Simulation summary

Calculations on CdHg2Zn3Se6 (Cm, monoclinic) with Stillinger-Weber (force field) yield a G_VRH of 24.84 GPa, a Young's modulus (Voigt–Reuss–Hill average) of 65.42 GPa, a Voigt-Reuss-Hill Poisson ratio ν_VRH of 0.317, a vL (polycrystal) of 3.776 km s⁻¹, a transverse sound velocity vt of the polycrystalline aggregate of 1.955 km s⁻¹ and a Debye temperature ΘD from the average sound velocity of 222.2 K.